Simulation summary

With r²SCAN, we obtain for C_i near the SiO2/4H-SiC(1-100) interface (located 0.6 Å inside the amorphous SiO2 layer from interface 2, coordinated by 1 O + 1 Si at charge +2 and by 3 Si at charge -2) (remark: one site in one model; the same calculation in HSE06 missed its lab check) a transition level above valence band of 4H-SiC (+1/0) of 0.42 eV.